Computed values

Q: What does r2SCAN on r2SCAN+rVV10 geometries give for a surface N atom (bonded to 3 Si, and to Si of the adsorbate; 1.5 Å below the adsorbate-free surface's top heavy atom) beside reacted Si2Cl6 (split into Cl4Si2 (on N and Si) and 2 × Cl (on Si)) on clean β-Si3N4(0001) surface (surface coverage 0.67 nm⁻²) (remark: the surface is metastable, as it has a lower form; other products may be lower)?
A: The Bader charge of N (ground state) is -2.33 e and the Bader charge of N (with the core hole, counting its charge) is -1.77 e.

Task: estimate the r2SCAN on r2SCAN+rVV10 geometries result for an N atom (in H3N2Ni; bonded to H, N and Ni; accepting an H bond from O) of the adsorbed product of the step O-Ni(acac)* + N2H4 → O-Ni(NHNH2)* + Hacac (earlier: Ni(acac)2 binds at O-H and loses acac as Hacac) on hydroxylated α-cristobalite SiO2(101) (single silanols, 4.9 OH/nm²) (surface coverage 0.61 nm⁻²) (remark: the product may have lower forms).
Answer: Bader charge of N (ground state) -0.68 e, Bader charge of N (with the core hole, counting its charge) -0.76 e and adsorbate's gain of Bader electrons with the core hole (which overstates the charge transfer) 0.31

Task: estimate the r2SCAN on r2SCAN+rVV10 geometries result for a surface N atom (bonded to H and 3 Al; level with the adsorbate-free surface's top heavy atom) beside reacted AsH3 (split into AsH2 (on Al) and H (on N)) on bare AlN (10-10) substrate (surface coverage 1.08 nm⁻²) (remark: other products may be lower).
Answer: Bader charge of N (ground state) -2.04 e and Bader charge of N (with the core hole, counting its charge) -1.62 e

Task: estimate the r2SCAN on r2SCAN+rVV10 geometries result for a surface N atom (bonded to 3 Ga, and to Ga of the adsorbate; level with the adsorbate-free surface's top heavy atom; one of 2 alike) beside reacted GaMe3 (split into CH3Ga (on Ga and N) and 2 × CH3 (on Ga)) on bare GaN (10-10) substrate (surface coverage 1.01 nm⁻²) (remark: other products may be lower).
Answer: Bader charge of N (ground state) -1.61 e and Bader charge of N (with the core hole, counting its charge) -1.35 e